Calculated properties

bare (110)-oriented molybdenum surface, surface Mo atom (bonded to 10 Mo, and to 2 F of the adsorbate; level with the adsorbate-free surface's top heavy atom; one of 4 alike) beside reacted SF6 (split into S (on Mo) and 6 × F (on Mo)), adsorbed at a surface density of 0.89 × 10¹⁴ per cm² by r2SCAN on r2SCAN+rVV10 geometries (remark: other products may be lower) → ground-state Bader charge of Mo 0.37 e, Bader charge on Mo in the core-hole state, including the charge of the hole -0.04 e, max–min spread in initial-state Mo 3d5/2 chemical shifts among like atoms 0.07 eV